{"formula": "GeSi3", "sg": "P-4m2, tetragonal", "case": "substitutional palladium on the germanium site (Pd_Ge), alloy with ordered site occupancies", "xc": "r²SCAN with HSE06 band edges", "remark": "less sure for a partly filled d or f shell; a charge may not be stable; this method missed its lab check", "(-/0) acceptor level above the valence band [eV]": 0.88, "(-/0) acceptor level below the conduction band [eV]": 0.05}
{"formula": "hexagonal lanthanum oxide", "case": "gold in an interstitial position (Au_i)", "xc": "HSE", "remark": "a lower state may be missing; spin-orbit coupling matters here, and is left out; less sure for a partly filled d or f shell; r2SCAN misplaces the host's 4f levels; the host's gap may be too narrow; this method missed its lab check", "(+/3+) transition level above the valence band [eV]": 1.44, "(+/3+) transition level below the conduction band [eV]": 3.84, "(-/+) transition level above the valence band [eV]": 2.92, "(-/+) transition level below the conduction band [eV]": 2.35}
{"formula": "extra rhodium atom in amorphous hydrogenated silicon carbide (a-SiC:H) with H content of 42%", "case": "lowest-energy site per supercell, averaged over supercells", "xc": "r²SCAN", "remark": "not checked against measurements; the glass is a bond-switching model; charge or spin leaves the guest in some cells; a charge between them is left out, as it didn't stay on the guest; inside a band", "(+/3+) transition level above the valence band [eV]": -0.59}
{"formula": "InGaZnO4", "sg": "P2/m", "case": "N on O's site next to N on O's site, with its cations ordered, in its lowest form at each charge", "xc": "HSE", "remark": "the pair may not be bound; not checked against measurements", "(2-/-) double acceptor level above the valence band [eV]": 2.35, "pressure coefficient of ε(-1/-2) − E_V [meV/GPa]": -8, "pressure coefficient of the (-1/-2) transition level relative to the conduction band, as depth below the CBM [meV/GPa]": 31}